Simulation summary

DFT-r2SCAN predicts that Sr$_3$Ga$_2$Si$_3$ (space group Cmcm) has a volume per atom of 25.0 Å³/atom.

r²SCAN+rVV10 gives NaCl-type CsBr a volume per atom of 47.1 Å³/atom.

DFT-r2SCAN gives K3Mg2CdH9 (space group P-3m1) a volume per atom of 13.1 Å³/atom.

DFT-r2SCAN predicts that Sc2HfZrAs4 (space group P2/m) has a volume per atom of 20.2 Å³/atom.

DFT-r2SCAN predicts that Rb$_3$PO$_4$·7H$_2$O (space group P2$_1$) has a volume per atom of 10.7 Å³/atom.

DFT-r2SCAN predicts that La$_2$ZnS$_4$ (space group P2$_1$/m) has a volume per atom of 23.7 Å³/atom.

r²SCAN+U predicts that Ca$_2$ZrMoO$_6$ (space group P2$_1$/c) has a volume per atom of 12.5 Å³/atom.

DFT-r2SCAN predicts that NbFe$_2$Ni$_8$ (space group C2/m) has a volume per atom of 11.4 Å³/atom.

r²SCAN+U predicts that RbMgCrF6 (space group Imma) has a volume per atom of 14.8 Å³/atom.

DFT-r2SCAN gives LaEu$_2$Rh (space group Cmcm) a volume per atom of 32.6 Å³/atom.

DFT-r2SCAN gives LaYIn$_2$ (space group P4/mmm) a volume per atom of 28.9 Å³/atom.

DFT-r2SCAN gives Cs$_2$AgF$_3$ (space group C2/c) a volume per atom of 24.6 Å³/atom.

r²SCAN+rVV10 gives TlYSe2 (space group P63/mmc) a volume per atom of 28.5 Å³/atom.

r²SCAN+rVV10 gives RbTcH2Br8 (space group C2/m) a volume per atom of 28.3 Å³/atom.

DFT-r2SCAN gives Ca$_2$AuO$_2$Cl (space group R$\bar{3}$m) a volume per atom of 18.9 Å³/atom.

DFT-r2SCAN gives BaCu3Ti4O12 (space group Im-3) a volume per atom of 10.5 Å³/atom.

DFT-r2SCAN predicts that Y$_3$InO (space group I4/mmm) has a volume per atom of 23.4 Å³/atom.

DFT-r2SCAN predicts that Co3Ir (space group Imm2) has a volume per atom of 11.8 Å³/atom.

DFT-r2SCAN gives LaPdPtAl$_2$ (space group P4/nmm) a volume per atom of 19.6 Å³/atom.

DFT-r2SCAN predicts that NpPO$_4$ (space group P2$_1$/c) has a volume per atom of 12.5 Å³/atom.

DFT-r2SCAN predicts that Zr$_5$Pb$_3$Sn (space group P6$_3$/mcm) has a volume per atom of 23.1 Å³/atom.

r²SCAN+rVV10 gives CsEuAg$_2$Te$_4$ (space group P4mm) a volume per atom of 31.1 Å³/atom.

DFT-r2SCAN predicts that BaSrZn$_2$SnSi (space group P3m1) has a volume per atom of 27.7 Å³/atom.

DFT-r2SCAN gives ZrPt$_3$Zn$_2$ (space group P$\bar{3}$m1) a volume per atom of 15.9 Å³/atom.